{"compound": "Sn2Ta", "space_group": "I4/mcm", "method": "sX-LDA", "calculated band gap [eV]": 0.00}
{"compound": "Cu2SrSiS4", "space_group": "I-42m", "system": "+2.4% biaxial strain in the (001) plane", "method": "GGA-PBEsol", "remark": "doubtful", "mean high-frequency relative permittivity": 7.570, "long-wavelength refractive index n_∞ averaged over polarisation directions": 2.751}
{"compound": "In2Sn", "space_group": "C2/m", "method": "PET-MAD-S 1.6 (machine-learned potential)", "lowest zone-center optical phonon frequency (negative if imaginary) [cm^-1]": 23.94}
{"compound": "ordered CaTe0.2Se0.8", "space_group": "Immm", "method": "GGA-PBEsol", "remark": "without LO-TO splitting", "ω_max(Γ) [cm^-1]": 239}
{"compound": "AlRh2Nb", "space_group": "P4/mmm", "method": "OFR2", "E_form [eV/atom]": -0.77}
{"compound": "BaCa2Bi2", "space_group": "P-3m1", "method": "GGA-PBEsol", "volume [Å3/atom]": 39.3}
{"compound": "ordered Mn3In0.5Ga0.5C", "space_group": "Fm-3m", "system": "+2% uniaxial strain along [001]", "method": "HSE", "density of electronic states g(E) within roughly 0.2 eV on either side of the Fermi level [states/eV per atom]": 0.158, "DOS spin polarization near E_F [%]": 38.80, "maximum spin magnetic moment on a single atom [Bohr magnetons]": 3.942, "strain energy per atom [meV/atom]": 3.445, "uniaxial stress (tension positive) [GPa]": 3.688}
{"compound": "Ta3Si", "space_group": "I4/mmm", "method": "r²SCAN", "density of electronic states g(E) within roughly 0.2 eV on either side of the Fermi level [states/eV per atom]": 0.873, "directionally averaged bare plasma frequency [eV]": 4.912, "Drude ħω_p (ab-plane component) [eV]": 5.441, "ω_p ∥ c [eV]": 3.632, "orientationally averaged ρλ figure of merit [10⁻¹⁶ Ω m²]": 10.43, "ρ_0λ within the basal plane [10⁻¹⁶ Ω m²]": 9.082}
{"compound": "Mg2TeO5", "space_group": "Cmcm", "method": "SevenNet-0 (machine-learned potential)", "VRH shear modulus G [GPa]": 55.25, "VRH-averaged elastic modulus E [GPa]": 143.4, "Poisson's ratio (Voigt–Reuss–Hill average)": 0.298, "speed of sound (longitudinal, polycrystalline) [km/s]": 6.749, "transverse wave speed c_T in a polycrystalline solid [km/s]": 3.621, "Debye temperature from elastic constants [K]": 517.1}
{"compound": "Pb2HgSn3Se6", "space_group": "C2/m", "method": "HSE", "calculated minimum vertical band gap [eV]": 0.712}
{"compound": "Pb5S4Te", "space_group": "R-3m", "method": "r²SCAN", "E_form [eV/atom]": -0.64}
{"compound": "BaSrLa2F10", "space_group": "C2", "method": "r²SCAN", "remark": "doubtful", "direction-averaged hole mass m_h (harmonic mean) [m₀]": 2.788}
{"compound": "Al4Pd3Ir", "space_group": "P4/mmm", "method": "HSE", "remark": "doubtful: it includes the strain energy of another functional's geometry", "E_form [eV/atom]": -1.07}
{"compound": "B4PAsSb2", "space_group": "I-42m", "method": "GGA-PBEsol", "lowest zone-center optical phonon frequency (negative if imaginary) [cm^-1]": 162.4}
{"compound": "Fe2C", "space_group": "I4/mcm", "experiment": "Fe2C (ε): saturation moment per atom = 1.15 μB", "method": "DFT-LDA", "magnetic moment per atom [μB/atom]": 1.05}
{"compound": "SnNi", "space_group": "P6/mmm", "method": "vdW-DF2", "density of electronic states g(E) within roughly 0.2 eV on either side of the Fermi level [states/eV per atom]": 0.799}